DFT results

Ni$_3$(AsO$_4$)$_2$ (P$\bar{1}$, No. 2) by r2SCAN+U -> mean Bader charge (Ni) 1.40 e, mean Bader charge (As) 2.78 e, mean Bader charge (O) -1.22 e
SrNi$_5$Ge$_2$ (Immm, No. 71) by r²SCAN -> interband ε2 (3 eV) 9.1, interband ε2 (5 eV) 5.2